With DFT (r2SCAN), we obtain for Re<sub>Ta</sub> in tetragonal tantalum nitride (Ta<sub>4</sub>N<sub>3</sub>) (space group I4/mmm) (vacancy-ordered rock-salt structure, lowest-energy inequivalent site) a QTAIM atomic charge q(Re) of 0.46 e, a magnetic moment on the Re atom of 0 μB, an Ω<sub>rel</sub> of -2.5 Å3 and a shortest Re-N interatomic distance of 2.12 Å. With DFT (r2SCAN), we obtain for Re migration by the vacancy mechanism in IrAl (space group Pm-3m) (on Al's site, paired with a vacancy of Al) a Bader charge on Re in the most stable configuration of 0.55 e, a magnetic moment of Re in the lowest-energy state of 1.47 μB, a relaxation volume in the lowest-energy state of -1.5 Å3, a nearest rhenium-iridium separation in the lowest-energy state of 2.59 Å and a nearest rhenium-aluminum separation in the lowest-energy state of 2.98 Å. With DFT (r2SCAN), we obtain for Re<sub>Nb</sub> in hexagonal niobium nitride (space group P-6m2) a QTAIM atomic charge q(Re) of 1.08 e, a magnetic moment on the Re atom of 0 μB, an Ω<sub>rel</sub> of -2.3 Å3 and a shortest Re-N interatomic distance of 2.19 Å.